tetragonal (P42/nmc) Hf0.5Zr0.5O2 with Ca on 6.25% of the cation sites and W on 6.25% of the cation sites, stress-free, one quasi-random Hf14Zr14Ca2W2O64 cell by HSE06 hybrid DFT (remark: not checked against measurements; the tetragonal cell is distorted, and is tetragonal only on average) -> mean optical dielectric constant 4.54
CH3CCCCH2 on the Ru/Si-terminated CsCl-type RuSi(110) surface by r²SCAN+rVV10//rev-vdW-DF2 (remark: the same calculation in rev-vdW-DF2 missed its lab check) -> energy of formation from CH4(g) and H2(g) 6.79 eV
NH2/OH/NH-terminated amorphous Si2N2O (1.7, 3.4 and 3.4 groups/nm², respectively), reaction N-H* + Hf(NMe2)4 → N-Hf(NMe2)3* + HNMe2 (Hf(NMe2)4 = tetrakis(dimethylamido)hafnium), A = 1.18 nm², P = 10 Pa by transition-state theory on HSE06-D3(BJ)//r²SCAN+rVV10 (remark: r2SCAN+rVV10 missed its lab check on sticking probabilities; crowded by its periodic images; its edge-sharing tetrahedra may be unusually reactive; one patch of a glass that a learned potential made; the adsorbed molecule has a nearly broken bond; the saddle may be that of another motion; the slab has a lower form; with estimated vibrations) -> log10 of the first-order rate constant for reaction of the adsorbed species, in s⁻¹, at 250 °C 6.9
tetragonal lead titanate, Si(Ti) center, μi = μi(pure element) for every species by r²SCAN with HSE06 band edges (remark: not checked against measurements) -> E_form (EF at midgap) 2.33 eV, most stable charge state with the Fermi level at midgap 0.00 e